{"compound": "an isolated pair of neutral Na and Y atoms", "system": "lowest electronic state found, relative to the separate atoms", "method": "scalar-relativistic PBE0", "remark": "not checked against measurements", "interaction energy ΔE_int at 0.5 Å [eV]": 895.7, "interaction energy ΔE_int at 0.6 Å [eV]": 512.2, "interaction energy ΔE_int at 0.7 Å [eV]": 298.9, "interaction energy ΔE_int at 0.8 Å [eV]": 184.4, "interaction energy ΔE_int at 0.9 Å [eV]": 120.7, "interaction energy ΔE_int at 1 Å [eV]": 82.53}
{"compound": "B + Ne system (two neutral atoms in free space)", "system": "state: lowest found, energy reference: free atoms", "method": "scalar-relativistic MP2", "remark": "not checked against measurements", "interaction energy ΔE_int at 0.05 Å [eV]": 10371.7, "interaction energy ΔE_int at 0.07 Å [eV]": 6650.6, "interaction energy ΔE_int at 0.1 Å [eV]": 3994.2, "interaction energy ΔE_int at 0.125 Å [eV]": 2816.4, "interaction energy ΔE_int at 0.15 Å [eV]": 2070.6, "interaction energy ΔE_int at 0.2 Å [eV]": 1223.2}
{"compound": "Te + La system (two neutral atoms in free space)", "system": "state: lowest found, energy reference: free atoms", "method": "scalar-relativistic ωB97M-V", "remark": "not checked against measurements", "interaction energy ΔE_int at 0.8 Å [eV]": 787.0, "interaction energy ΔE_int at 0.9 Å [eV]": 504.3, "interaction energy ΔE_int at 1 Å [eV]": 329.3, "interaction energy ΔE_int at 1.1 Å [eV]": 222.3, "interaction energy ΔE_int at 1.2 Å [eV]": 153.9, "interaction energy ΔE_int at 1.3 Å [eV]": 108.1}
{"compound": "an isolated pair of neutral Ga and Tc atoms", "system": "lowest electronic state found, relative to the separate atoms", "method": "scalar-relativistic r2SCAN", "remark": "not checked against measurements; r2SCAN's free Tc atom has a configuration that isn't the lowest in CCSD(T)", "interaction energy ΔE_int at 1 Å [eV]": 141.3, "interaction energy ΔE_int at 1.1 Å [eV]": 90.10, "interaction energy ΔE_int at 1.2 Å [eV]": 57.83, "interaction energy ΔE_int at 1.3 Å [eV]": 37.19, "interaction energy ΔE_int at 1.4 Å [eV]": 23.37, "interaction energy ΔE_int at 1.5 Å [eV]": 14.36}